First-principles data

Al4P2AsSb (Amm2), V_As⁰, 32 atoms/cell by r2SCAN -> total magnetic moment per cell 1 Bohr magnetons, highest spin moment of any atom 0.086 Bohr magnetons
ZrPd2In(110) surface (P4/mmm), 7.2 Å slab by LDA (VWN) (remark: doubtful: it includes the strain energy of another functional's geometry) -> surface formation energy 1.3 J m⁻²
Ag2TeS3 (Cc) by PBEsol+D3 (remark: doubtful: it includes the strain energy of another functional's geometry) -> ΔH_f -0.1 eV atom⁻¹
LaRhNiP2(100) surface (P4/nmm), 8.1 Å slab by PBEsol -> computed E_g 0.0 eV
Ga5Al2As3Sb4 (Imm2), Ga_Sb⁰ (next to 2 Al and 2 Ga), 28-atom supercell, elemental reference states by PBEsol (remark: doubtful) -> defect formation energy 1.3 eV
AgCu4 (P4/nmm), Co_Cu (site 3 of 4), Co doping level: 12.5% by PBEsol -> density of states N(E) averaged over approximately E_F ± 0.4 eV 0.494 states/eV per atom, spin polarisation in the vicinity of the Fermi level -39.24 %, total magnetic moment per cell 1.562 Bohr magnetons, highest spin moment of any atom 1.668 Bohr magnetons
Ti3Fe5RuSi2Ge (Cm) by HSE06 -> mean atomic volume 12 Å³/atom
Sr2HfS4(100) surface (Pbam), 14.6 Å slab by HSE06 -> surface formation energy 0.8 J m⁻²